At the r2SCAN+U level, B-V₂O₅ shows a ρ of 4.23 g cm⁻³ and a decomposition energy (negative if stable) of 49 meV per atom. When V2O5 (rhombic, Pmmn) is measured, the density is 3.357 g/cm³ (291 K). According to r²SCAN, SnPbTa₂Zr₂C₃ [P3m1, no. 156] has a ρ of 10.57 g cm⁻³, an energy of cohesion of 6.86 eV atom⁻¹ and a N(E_F) of 0.219 per eV per atom. According to r²SCAN, a neutral Mg monovacancy (V_Mg) in CuPd₂Mg [P4/mmm, no. 123] (Mg-rich) has an energy of formation of 2.32 eV. According to r²SCAN, GaPaSe4 [P4/nbm] has an elastic shear modulus of 14 GPa and a tensile modulus of 34 GPa. At the r²SCAN level, CoNi₃O₆ [R3, no. 146] shows a maximum local moment m_max of 1.29 μB, a magnetization of 0.40 T, an absolute spin polarisation at the Fermi level of 100 % and a magnetic energy difference ΔE = E_other − E_FM (lowest-energy other order) of 25 meV per magnetic atom. At the HSE06 level, MgB₂C₂ [Pnnm, no. 58] shows a theoretical E_g^dir of 2.59 eV and a ρ of 2.53 g cm⁻³. According to r²SCAN, Mo₅N₈ [P2/m, no. 10] has an E_form of -0.48 eV atom⁻¹. At the r²SCAN level, tetragonal TiSrO₃ [I4/mcm, no. 140] shows a ρ of 5.11 g cm⁻³, a decomposition energy (negative if stable) of -47 meV per atom and an energy of cohesion of 6.45 eV atom⁻¹. Experimentally, TiSrO3 (cubic perovskite, Pm-3m) has a density of 5.14 g/cm³.